With r2SCAN+rVV10, we obtain for AlN(10-10), with one F on each top Al and one H on each top N, after adsorbing 1.1 HF per nm² (surface area of 0.93 nm² per cell) (remark: from a provisional projection) an average F–H ICOHP of added F bonded to 1 H of -9.37 eV and an avg. F-H bond order from ICOBI, added F on 1 H of 0.67.